Sn on Ga's site with added H near the interface of amorphous Al2O3 on amorphous InGaZnO4, 2.5 Å into the amorphous InGaZnO4 from interface 2 | HISS (remark: one site in one model; one charge is only metastable; includes a wider rearrangement of the stack; the same calculation in HSE06 missed its lab check) | transition level above valence band of amorphous InGaZnO4 (+2/+1): 4.57 eV
O-site C near the a-SiO$_{2}$/a-InGaZnO$_{4}$ interface, 1.7 Å into the amorphous InGaZnO4 from interface 1 | HISS (remark: one site in one model; one charge is only metastable; the glass itself may hold the carrier; the same calculation in HSE06 missed its lab check) | transition level above valence band of amorphous InGaZnO4 (-1/-2): 3.94 eV
a Ga vacancy near the interface of amorphous HfO2 on amorphous InGaZnO4, 1.0 Å into the amorphous InGaZnO4 from interface 1 | HISS (remark: one site in one model; a metastable level in HSE06; includes a wider rearrangement of the stack; an unsure charge correction; the same calculation in HSE06 missed its lab check) | transition level above valence band of amorphous InGaZnO4 (+3/+2): 2.02 eV